Computed values

| formula | symmetry | theory | Debye temperature Θ_D from the average sound velocity [K] |
|---|---|---|---|
| CaYZn4 | Immm | PBEsol | 313.6 |
| ScVO4 | Cmcm | PET-OMAD-S+D3(BJ) (machine-learned potential) | 535.5 |